* PtAg₅ (P4/mmm): TM formation energy from the elements 0.00 eV atom⁻¹